Q: What does PET-OMat-S (machine-learned potential) give for ZnPt₂Se₃ (#164)?
A: The bulk modulus K is 65 GPa.